DFT results

Q: What does r2SCAN meta-GGA give for Zr4GaGeC2 in P-6m2?
A: The ΔE_f is -0.87 eV/atom.